Computed values

monoclinic Cu2ZnSiTe2Se2 (space group C2)
functional: r²SCAN+rVV10
formation energy: -0.33 eV/atom

monoclinic Ni5O4(AsO4)2 (space group C2/m)
functional: r2SCAN meta-GGA
formation energy: -1.15 eV/atom

Ruddlesden-Popper SrLa2Al2O7
functional: GGA-PBEsol
formation energy: -3.30 eV/atom

tavorite LVPF
functional: HSE06+D3
formation energy: -2.72 eV/atom

ZrNi3P2 (space group C2/m)
functional: r2SCAN meta-GGA
formation energy: -0.92 eV/atom

trigonal MnFe4Ga (space group P3m1)
functional: r2SCAN meta-GGA
formation energy: 0.01 eV/atom

tetragonal Fe3Au (space group P4/mmm)
functional: r2SCAN meta-GGA
formation energy: 0.07 eV/atom

Hf3MnN (space group Cmcm)
functional: r2SCAN meta-GGA
formation energy: -0.86 eV/atom

tetragonal TiCu2P (space group I41/amd)
functional: r2SCAN meta-GGA
formation energy: -0.63 eV/atom

hexagonal Sc5Ru3 (space group P63/mcm)
functional: GGA-PBEsol
formation energy: -0.41 eV/atom

tetragonal HoMn2Al2C (space group P4/mmm)
functional: r2SCAN meta-GGA
formation energy: -0.29 eV/atom

anti-K2NiF4-type Ca4Bi2O
functional: r²SCAN+rVV10
formation energy: -1.76 eV/atom

rhombohedral CaMnSe2 (space group R-3m)
functional: r2SCAN meta-GGA
formation energy: -1.57 eV/atom

tetragonal AgCuZnSnTe4 (space group I-4)
functional: r2SCAN meta-GGA
formation energy: -0.27 eV/atom

rhombohedral MgB9N (space group R-3m)
functional: r2SCAN meta-GGA
formation energy: -0.43 eV/atom

Cs2SiP2 (space group Ibam)
functional: LAK
formation energy: -0.62 eV/atom